r2SCAN+rVV10 run on orthorhombic hafnium pentatelluride (#63) finished: smallest tellurium–tellurium separation d_min = 2.76 Å, minimum Hf–Te interatomic distance = 2.95 Å
r2SCAN meta-GGA run on orthorhombic TaNb11 (#71) finished: smallest niobium–niobium separation d_min = 2.84 Å, minimum Ta–Nb interatomic distance = 2.85 Å
r2SCAN+U run on Sr3NiInO6 (C2/c) finished: minimum Ni–O interatomic distance = 1.92 Å, minimum In–O interatomic distance = 2.15 Å, minimum Sr–O interatomic distance = 2.48 Å
r2SCAN meta-GGA run on rhombohedral ordered ScSe0.5S0.5 (#160) finished: minimum Sc–S interatomic distance = 2.54 Å, minimum Sc–Se interatomic distance = 2.76 Å
r2SCAN+rVV10 run on MnRhSe2 (Pmm2) finished: minimum Mn–Se interatomic distance = 2.45 Å, minimum Rh–Se interatomic distance = 2.45 Å
r2SCAN+rVV10 run on rhombohedral Bi3In3S8 (#166) finished: minimum In–S interatomic distance = 2.57 Å, minimum Bi–S interatomic distance = 2.83 Å
r2SCAN+rVV10 run on Zn2TeSe (P3m1) finished: minimum Zn–Se interatomic distance = 2.44 Å, minimum Zn–Te interatomic distance = 2.59 Å
r2SCAN meta-GGA run on monoclinic Eu3NbO6 (#14) finished: minimum Nb–O interatomic distance = 1.99 Å, minimum Eu–O interatomic distance = 2.35 Å